Simulation summary

formula & theory & remark & enthalpy of activation at 298 K (singlet pathway, from separated reactants) [kJ/mol] \\
\hline
ligand-exchange pathway from WCl6 + Zn(C2H5)2 to W(C2H5)Cl5 + Zn(C2H5)Cl in the gas phase & PW6B95-D3(BJ)//ωB97X-D3(BJ) (ωB97X-V for some structures) & not checked against measurements & 44.8 \\